Relaxed structures from a DFT study of interstitial Zn at the Ga core of the perfect 60° dislocation in GaAs (F-43m)

They can include metastable forms and reference structures, such as a clean host or a free molecule. Learned potentials proposed many of the starting structures, and made any amorphous part.

The defect in the dipole's cell (As288Ga288Zn, charge -2), relaxed in r2SCAN:
577
Lattice="18.9511 -19.7375 -0.8986 22.6495 19.7375 0.508 0 0 16.0337" pbc="T T T"
As 24.763 -0.441 -0.185
Ga 26.98 0.476 -0.154
As 23.004 -3.715 0.022
Ga 18.327 -2.885 0.004
Ga 25.311 -2.872 0.036
Ga 23.173 -6.176 0.145
As 16.093 -3.762 0.086
As 20.651 -16.859 0.198
Ga 16.113 -16.047 0.247
Ga 23.028 -16.024 0.199
As 23.19 -13.557 0.231
Ga 25.554 -12.76 0.25
As 25.608 -10.269 0.231
Ga 20.92 -9.458 0.22
As 20.866 -6.998 0.164
As 27.961 -6.906 0.212
Ga 16.259 -6.204 0.221
As 30.35 -3.399 0.205
As 16.27 -13.592 0.315
Ga 18.571 -12.749 0.257
As 18.616 -10.292 0.262
Ga 27.955 -9.424 0.272
Ga 30.308 -5.96 0.278
Ga 14.057 -9.497 0.379
As 14.005 -7.072 0.385
Ga 11.645 -3.027 0.411
Ga 32.934 -2.702 0.449
As 11.142 -0.652 0.382
As 11.774 -10.309 0.504
Ga 9.472 -6.377 0.616
As 40.454 -0.44 0.636
As 33.573 -0.289 0.566
Ga 35.961 0.419 0.618
As 7.16 -7.056 0.722
As 9.471 -3.993 0.739
As 36.458 2.853 0.811
Ga 5.178 -2.858 0.869
Ga 34.427 7.017 0.95
Ga 1.215 0.44 1.031
Ga 32.1 3.928 1.008
As 5.726 -0.441 1.063
Ga 8.145 0.33 1.062
As 8.827 2.745 1.135
As 32.114 6.326 1.053
Ga 29.809 10.271 1.165
As 29.855 3.122 1.266
Ga 11.359 3.457 1.268
As 11.316 6.008 1.253
Ga 13.652 6.933 1.332
Ga 27.548 7.088 1.288
As 13.657 9.453 1.276
As 27.512 9.506 1.281
Ga 16.005 10.274 1.346
As 16.068 12.759 1.337
Ga 25.333 13.59 1.343
As 18.404 6.145 1.419
As 25.303 6.185 1.384
Ga 20.711 6.978 1.422
As 20.67 9.438 1.381
Ga 22.974 10.276 1.36
As 23.032 12.733 1.375
Ga 18.43 13.556 1.384
As 18.637 16.018 1.432
As 25.513 16.041 1.411
Ga 21.008 16.861 1.447
As 16.249 2.834 1.476
As 23.197 2.857 1.548
Ga 18.554 3.681 1.513
Ga 25.436 3.736 1.466
As 14.442 -0.547 1.55
Ga 16.669 0.384 1.682
Ga 30.268 0.729 1.686
As 21.341 -0.446 1.781
Ga 23.596 0.415 1.79
As 28.159 -0.358 1.913
As 19.508 -3.723 2.03
Ga 21.784 -2.887 1.997
As 26.588 -3.663 2.079
Ga 14.928 -2.935 2.073
Ga 28.929 -2.745 2.142
As 17.198 -16.888 2.24
Ga 19.532 -16.028 2.209
Ga 22.034 -12.738 2.236
As 22.087 -10.273 2.227
Ga 24.417 -9.455 2.225
As 17.411 -7.024 2.225
As 24.379 -6.982 2.165
Ga 19.689 -6.178 2.16
Ga 26.707 -6.136 2.194
As 19.705 -13.569 2.254
Ga 15.164 -12.75 2.334
As 29.119 -10.309 2.296
Ga 17.472 -9.471 2.271
As 31.478 -6.874 2.309
As 15.189 -10.311 2.368
Ga 12.865 -6.278 2.407
Ga 33.863 -6.111 2.433
As 12.748 -3.864 2.394
Ga 10.631 -9.537 2.533
As 34.029 -3.629 2.463
Ga 36.467 -2.866 2.542
As 10.609 -7.136 2.592
As 36.998 -0.437 2.633
Ga 39.371 0.411 2.647
Ga 32.504 0.672 2.618
Ga 6.074 -6.213 2.752
As 6.163 -3.78 2.849
Ga 8.464 -3.098 2.786
Ga 35.43 3.753 2.839
As 35.524 6.184 2.93
As 2.299 -0.415 3.024
As 33.144 3.028 2.962
As 9.055 -0.731 3.089
Ga 4.667 0.437 3.063
As 5.212 2.866 3.098
Ga 7.657 3.624 3.133
Ga 30.982 7.092 3.09
As 30.958 9.499 3.143
As 7.761 6.116 3.16
Ga 10.14 6.901 3.235
As 12.667 2.706 3.313
Ga 28.751 3.893 3.286
As 28.698 6.307 3.272
Ga 12.49 10.336 3.26
Ga 26.39 10.307 3.302
As 26.424 12.743 3.333
Ga 13.147 0.234 3.433
Ga 14.987 3.639 3.435
As 14.876 6.125 3.362
As 21.878 6.156 3.436
Ga 17.207 6.962 3.406
Ga 24.158 7.002 3.39
As 17.182 9.435 3.357
As 24.11 9.453 3.361
Ga 19.51 10.26 3.381
As 19.578 12.723 3.385
Ga 21.904 13.561 3.385
As 22.113 16.018 3.439
Ga 24.443 16.891 3.427
As 19.76 2.854 3.548
As 26.577 2.912 3.487
Ga 22.036 3.699 3.535
As 17.887 -0.45 3.737
Ga 20.146 0.406 3.744
As 24.783 -0.433 3.846
Ga 27.004 0.494 3.847
As 23.001 -3.713 4.03
Ga 18.328 -2.885 4.013
Ga 25.307 -2.871 4.042
As 16.093 -3.761 4.095
As 20.653 -16.859 4.202
Ga 23.028 -16.025 4.205
As 23.19 -13.558 4.239
As 25.605 -10.273 4.239
Ga 20.919 -9.458 4.228
As 20.864 -6.998 4.172
As 27.956 -6.914 4.219
Ga 16.259 -6.203 4.23
Ga 23.171 -6.176 4.153
As 30.333 -3.423 4.202
Ga 16.108 -16.05 4.259
As 16.267 -13.592 4.324
Ga 25.553 -12.762 4.258
Ga 18.569 -12.75 4.266
As 18.615 -10.293 4.27
Ga 27.952 -9.428 4.282
Ga 30.303 -5.968 4.285
Ga 14.059 -9.495 4.388
As 14.005 -7.071 4.394
Ga 11.646 -3.029 4.419
As 11.142 -0.654 4.391
As 11.777 -10.306 4.513
Ga 32.922 -2.746 4.482
Ga 9.472 -6.379 4.625
As 40.475 -0.445 4.627
As 33.504 -0.31 4.608
Ga 35.917 0.424 4.644
As 7.16 -7.06 4.73
As 9.472 -3.995 4.748
As 36.449 2.856 4.825
Ga 5.175 -2.856 4.877
Ga 1.226 0.44 5.03
Ga 32.127 3.935 5.009
Ga 34.431 7.021 4.959
As 5.722 -0.44 5.071
Ga 8.142 0.33 5.069
As 8.826 2.745 5.144
As 32.12 6.333 5.065
Ga 29.811 10.267 5.173
As 29.893 3.097 5.26
Ga 11.357 3.457 5.277
As 11.314 6.008 5.261
Ga 13.65 6.933 5.341
Ga 27.561 7.064 5.297
As 13.656 9.452 5.286
As 27.518 9.489 5.289
Ga 16.006 10.27 5.347
As 16.072 12.747 5.336
Ga 25.329 13.595 5.347
As 18.401 6.15 5.429
As 25.306 6.185 5.395
Ga 20.708 6.98 5.431
As 20.667 9.441 5.39
Ga 22.97 10.28 5.368
As 23.028 12.737 5.384
Ga 18.428 13.555 5.387
As 18.642 16.015 5.437
As 25.509 16.045 5.419
As 16.249 2.835 5.486
Ga 18.553 3.685 5.524
Ga 25.446 3.738 5.482
Ga 21.009 16.857 5.45
As 14.442 -0.546 5.561
As 23.205 2.858 5.559
Ga 16.669 0.386 5.693
As 21.342 -0.445 5.793
As 28.289 -0.368 5.846
Ga 23.596 0.415 5.801
As 19.51 -3.722 6.039
Ga 21.785 -2.886 6.007
As 26.588 -3.656 6.079
Ga 14.929 -2.934 6.082
Ga 30.321 0.859 6.092
As 17.208 -16.889 6.243
Ga 19.536 -16.027 6.214
Ga 22.035 -12.736 6.243
As 22.087 -10.271 6.234
Ga 24.418 -9.453 6.233
As 17.413 -7.021 6.234
As 24.381 -6.98 6.172
Ga 19.69 -6.176 6.169
Ga 26.709 -6.133 6.2
Ga 28.947 -2.793 6.164
As 19.708 -13.568 6.261
Ga 15.171 -12.742 6.345
As 29.118 -10.311 6.305
Ga 17.475 -9.468 6.28
As 31.48 -6.872 6.316
As 15.193 -10.305 6.377
Ga 12.866 -6.276 6.416
Ga 33.871 -6.1 6.421
As 12.749 -3.862 6.403
Ga 10.632 -9.536 6.542
As 34.022 -3.65 6.478
Ga 36.435 -2.881 6.533
As 10.61 -7.135 6.601
As 37.046 -0.453 6.605
Ga 39.394 0.407 6.628
Ga 32.655 0.686 6.729
Ga 6.073 -6.21 6.757
Ga 8.464 -3.097 6.793
As 6.162 -3.777 6.855
Ga 35.447 3.771 6.859
As 35.532 6.199 6.943
As 2.293 -0.414 7.034
As 33.16 3.07 6.985
As 9.053 -0.729 7.097
Ga 4.663 0.436 7.073
As 5.21 2.865 7.106
Ga 7.655 3.623 7.142
Ga 30.988 7.092 7.102
As 7.76 6.115 7.169
Ga 10.139 6.901 7.244
As 30.96 9.5 7.154
As 12.666 2.708 7.322
Ga 28.798 3.861 7.321
As 28.714 6.283 7.282
Ga 12.487 10.344 7.267
Ga 26.386 10.316 7.296
As 26.422 12.75 7.335
Ga 13.146 0.237 7.441
Ga 14.985 3.642 7.444
As 14.875 6.128 7.371
As 21.877 6.158 7.443
Ga 17.204 6.97 7.416
Ga 24.156 7.006 7.396
As 17.177 9.444 7.369
As 24.108 9.457 7.367
Ga 19.506 10.265 7.39
As 19.572 12.728 7.395
Ga 21.899 13.564 7.395
Ga 24.437 16.892 7.437
As 26.607 2.9 7.485
Ga 22.04 3.701 7.542
As 22.106 16.021 7.451
As 19.763 2.857 7.557
As 17.89 -0.447 7.748
As 24.83 -0.432 7.832
Ga 20.15 0.409 7.755
Ga 27.07 0.477 7.8
As 23.007 -3.71 8.039
Ga 18.331 -2.883 8.023
Ga 25.317 -2.873 8.049
As 16.095 -3.759 8.104
As 20.651 -16.86 8.211
Ga 23.026 -16.026 8.214
As 23.188 -13.559 8.247
As 25.603 -10.275 8.248
Ga 20.922 -9.454 8.237
As 20.867 -6.994 8.181
As 27.953 -6.92 8.226
Ga 16.261 -6.201 8.239
Ga 23.175 -6.172 8.161
As 30.331 -3.427 8.195
Ga 16.129 -16.04 8.265
As 16.279 -13.585 8.332
Ga 25.551 -12.763 8.266
Ga 18.577 -12.744 8.274
As 18.62 -10.288 8.279
Ga 27.948 -9.429 8.289
Ga 30.288 -5.949 8.281
Ga 14.06 -9.494 8.397
As 14.007 -7.069 8.403
Ga 11.646 -3.026 8.427
As 11.14 -0.652 8.398
As 11.777 -10.305 8.523
Zn 32.876 -2.784 8.453
Ga 9.473 -6.376 8.632
As 33.736 -0.424 8.556
As 40.462 -0.441 8.637
Ga 36.02 0.435 8.618
As 7.16 -7.052 8.737
As 9.472 -3.992 8.755
As 36.483 2.868 8.832
Ga 5.175 -2.857 8.885
Ga 1.218 0.439 9.041
Ga 32.102 3.931 9.036
Ga 34.428 7.022 8.971
As 5.72 -0.44 9.08
Ga 8.14 0.331 9.078
As 32.117 6.331 9.081
As 8.825 2.745 9.152
Ga 29.81 10.276 9.178
As 29.887 3.055 9.338
Ga 11.357 3.459 9.286
As 11.314 6.01 9.27
Ga 13.65 6.939 9.35
Ga 27.551 7.092 9.276
As 13.655 9.457 9.294
As 27.512 9.51 9.282
As 18.401 6.152 9.436
As 25.309 6.184 9.393
Ga 20.708 6.983 9.438
As 20.666 9.443 9.397
Ga 16.003 10.286 9.362
Ga 22.971 10.281 9.376
As 23.027 12.738 9.392
As 16.06 12.765 9.35
Ga 18.418 13.561 9.398
Ga 25.329 13.593 9.355
As 18.624 16.022 9.441
As 25.508 16.044 9.426
As 16.248 2.837 9.493
Ga 18.552 3.687 9.529
Ga 25.463 3.734 9.477
Ga 20.995 16.861 9.46
As 14.441 -0.544 9.568
As 23.219 2.86 9.561
Ga 16.667 0.387 9.7
As 21.368 -0.439 9.795
As 28.296 -0.378 9.835
Ga 23.633 0.419 9.795
As 19.516 -3.717 10.048
Ga 21.793 -2.882 10.015
As 26.584 -3.663 10.099
Ga 14.93 -2.931 10.09
Ga 28.935 -2.788 10.113
Ga 19.54 -16.027 10.226
As 22.088 -10.271 10.244
Ga 24.417 -9.454 10.242
As 17.416 -7.018 10.243
As 24.38 -6.981 10.181
Ga 19.694 -6.173 10.178
Ga 26.707 -6.136 10.206
Ga 30.371 0.772 10.196
As 17.213 -16.888 10.256
As 19.71 -13.567 10.271
Ga 22.037 -12.736 10.253
As 29.119 -10.307 10.312
Ga 17.477 -9.465 10.288
As 31.481 -6.863 10.315
Ga 15.175 -12.74 10.351
As 15.195 -10.304 10.385
Ga 12.868 -6.271 10.424
As 12.749 -3.858 10.412
Ga 10.637 -9.526 10.55
Ga 33.872 -6.094 10.46
As 34.03 -3.638 10.456
Ga 32.745 0.641 10.464
As 10.613 -7.127 10.609
Ga 36.442 -2.882 10.558
As 37.056 -0.454 10.625
Ga 39.401 0.407 10.656
Ga 6.073 -6.21 10.766
Ga 8.463 -3.097 10.802
As 6.162 -3.778 10.864
Ga 35.45 3.771 10.858
As 35.537 6.198 10.949
As 2.29 -0.414 11.043
As 33.175 3.03 10.977
As 9.053 -0.729 11.105
Ga 4.661 0.437 11.082
As 5.21 2.866 11.115
Ga 30.982 7.119 11.102
Ga 7.655 3.624 11.151
As 7.761 6.116 11.177
As 30.963 9.521 11.161
As 12.667 2.708 11.33
Ga 28.785 3.984 11.296
As 28.688 6.376 11.279
Ga 10.139 6.904 11.253
Ga 12.488 10.35 11.275
Ga 26.387 10.312 11.306
As 26.423 12.747 11.343
Ga 13.145 0.237 11.449
As 14.875 6.129 11.379
As 21.879 6.158 11.447
Ga 17.205 6.971 11.424
Ga 24.161 7.001 11.399
As 17.178 9.445 11.377
As 24.109 9.453 11.373
Ga 19.507 10.266 11.399
As 19.571 12.73 11.401
Ga 21.899 13.565 11.404
Ga 24.437 16.892 11.444
As 26.624 2.935 11.492
Ga 14.986 3.643 11.452
Ga 22.04 3.701 11.541
As 22.105 16.023 11.456
As 19.763 2.857 11.559
As 17.892 -0.447 11.748
Ga 27.06 0.508 11.744
Ga 20.152 0.409 11.75
As 24.831 -0.421 11.859
Ga 18.33 -2.883 12.029
As 16.095 -3.758 12.112
As 23.012 -3.704 12.051
Ga 25.321 -2.863 12.061
As 20.655 -16.859 12.223
Ga 23.03 -16.024 12.224
Ga 20.923 -9.453 12.246
As 20.87 -6.992 12.19
As 27.961 -6.907 12.234
Ga 16.262 -6.2 12.247
Ga 23.178 -6.168 12.17
As 30.35 -3.409 12.202
Ga 16.125 -16.045 12.273
As 16.275 -13.589 12.341
As 23.191 -13.557 12.257
Ga 25.554 -12.76 12.275
Ga 18.576 -12.746 12.283
As 18.62 -10.289 12.288
As 25.608 -10.27 12.256
Ga 27.955 -9.423 12.297
Ga 30.308 -5.958 12.29
Ga 14.063 -9.491 12.405
As 14.008 -7.067 12.411
Ga 11.646 -3.025 12.436
As 11.139 -0.65 12.408
As 11.78 -10.299 12.531
Ga 32.951 -2.758 12.455
As 33.631 -0.343 12.526
Ga 9.473 -6.375 12.641
Ga 36.004 0.419 12.63
As 7.16 -7.052 12.747
As 40.472 -0.442 12.657
Ga 30.271 0.864 12.737
As 9.472 -3.991 12.764
As 36.472 2.857 12.836
Ga 5.174 -2.857 12.893
Ga 32.118 3.956 13.001
Ga 34.435 7.029 12.974
As 5.719 -0.44 13.089
Ga 8.14 0.33 13.087
Ga 1.225 0.44 13.056
As 32.121 6.35 13.076
As 8.825 2.745 13.161
Ga 29.809 10.276 13.191
As 29.855 3.212 13.314
Ga 11.357 3.458 13.294
As 11.315 6.009 13.278
Ga 27.541 7.101 13.305
As 13.655 9.457 13.301
As 27.509 9.517 13.303
As 18.403 6.151 13.443
As 25.305 6.181 13.404
Ga 13.65 6.937 13.358
Ga 20.71 6.98 13.445
As 20.668 9.441 13.405
Ga 16.006 10.273 13.375
Ga 22.973 10.279 13.383
As 23.028 12.737 13.399
As 16.071 12.751 13.365
Ga 18.428 13.556 13.411
Ga 25.33 13.591 13.364
As 25.508 16.043 13.434
As 16.25 2.835 13.5
Ga 18.554 3.685 13.536
Ga 25.448 3.728 13.482
As 18.643 16.018 13.452
Ga 21.01 16.859 13.473
As 14.443 -0.545 13.575
As 23.203 2.862 13.567
Ga 16.671 0.386 13.705
As 21.344 -0.445 13.797
Ga 23.596 0.422 13.799
As 28.29 -0.33 13.945
Ga 21.786 -2.886 14.023
As 19.51 -3.722 14.056
As 26.61 -3.638 14.107
Ga 14.929 -2.933 14.098
Ga 19.539 -16.026 14.234
Ga 24.423 -9.447 14.25
As 24.389 -6.971 14.19
Ga 19.69 -6.177 14.186
Ga 26.72 -6.12 14.216
Ga 28.973 -2.76 14.156
As 17.209 -16.886 14.265
As 19.71 -13.566 14.279
Ga 22.038 -12.733 14.261
As 22.092 -10.267 14.252
As 29.119 -10.307 14.321
Ga 17.474 -9.47 14.297
As 17.413 -7.022 14.251
As 31.476 -6.867 14.332
Ga 15.168 -12.747 14.359
As 15.191 -10.309 14.393
Ga 12.866 -6.275 14.432
As 12.748 -3.861 14.419
Ga 33.865 -6.117 14.458
As 34.038 -3.638 14.497
Ga 32.696 0.701 14.503
Ga 10.631 -9.534 14.558
As 10.61 -7.133 14.618
Ga 36.477 -2.869 14.56
As 37.035 -0.443 14.646
Ga 39.393 0.411 14.665
Ga 6.074 -6.21 14.776
Ga 8.464 -3.097 14.811
As 6.163 -3.777 14.872
Ga 35.443 3.757 14.86
As 33.141 3.061 14.973
As 35.527 6.188 14.955
As 9.055 -0.73 15.113
As 2.292 -0.415 15.057
Ga 4.663 0.436 15.093
As 5.211 2.866 15.125
Ga 30.977 7.097 15.113
Ga 7.656 3.624 15.16
As 7.762 6.116 15.186
As 30.958 9.504 15.17
Ga 30.346 0.415 15.276
As 12.668 2.707 15.338
Ga 28.736 3.933 15.34
As 28.685 6.339 15.295
Ga 10.14 6.902 15.261
Ga 12.489 10.341 15.285
Ga 26.386 10.315 15.324
As 14.877 6.126 15.386
Ga 17.208 6.965 15.434
Ga 24.158 7.001 15.41
As 17.182 9.438 15.388
As 24.109 9.453 15.383
Ga 19.511 10.261 15.409
As 19.577 12.725 15.413
As 26.423 12.749 15.356
Ga 21.905 13.562 15.414
Ga 13.147 0.235 15.457
As 26.578 2.905 15.508
Ga 14.987 3.64 15.459
As 21.877 6.157 15.458
As 22.111 16.02 15.469
Ga 24.442 16.89 15.456
As 19.76 2.854 15.569
Ga 22.035 3.7 15.554
As 17.89 -0.449 15.759
Ga 20.15 0.406 15.763
